Simulation summary

Y8Te3 in C2/m, -1% biaxial strain in the (100) plane by DFT (r2SCAN) => density of states N(E) averaged over approximately E_F ± 0.4 eV 0.935 states/eV per atom, E_strain 2.054 meV/atom, avg. in-plane stress (+ = tension) -1.133 GPa
In4AlP4Sb in R3m, +1% uniaxial strain along [0001], other dimensions held by DFT (PBEsol) => E_strain 0.934 meV/atom, uniaxial stress σ (positive in tension) 1.175 GPa
Mg2TiO4 in I-42d by DFT (PBEsol) => hole effective mass m_h* harmonically averaged over directions 2.515 m_e
cubic Laves phase LaAl2 in Fd-3m by hybrid DFT (HSE06) => average volume per atom 22.5 Å³/atom
PdAgZnAl in F-43m by optB88-vdW => E_form -0.36 eV atom⁻¹
Te3As4 in R-3m, +1.5% uniaxial strain along [0001] by rev-vdW-DF2 => E_strain 0.591 meV/atom, uniaxial stress σ (positive in tension) 0.495 GPa
Mg2YTaO6 in R3 by DFT-LDA => computed minimum direct band gap 4.381 eV
CBr4 in I-42m by DFT-LDA => hole effective mass m_h* harmonically averaged over directions 1.135 m_e
K4Ag3AuZr2S8 in C2, +1.6% uniaxial strain along [001], other dimensions held by DFT (PBEsol) => E_strain 0.632 meV/atom, uniaxial stress σ (positive in tension) 0.562 GPa
CS2 in P42/mnm, at 1 GPa by MGGAC => computed minimum direct band gap 3.198 eV
YPtPO in P4/nmm, on the lattice of LaPtPO by mBEEF => density of states N(E) averaged over approximately E_F ± 0.2 eV 0.313 states/eV per atom
Ba4Zn6TlSiSn8 in I-42m by DFT (PBEsol) => E_form -0.40 eV atom⁻¹